Calculations on Cs2SnPbBr3Cl3 (Pmmm) with MACE-MPA-0 (machine-learned potential) yield a mean atomic volume of 39.7 Å^3/atom.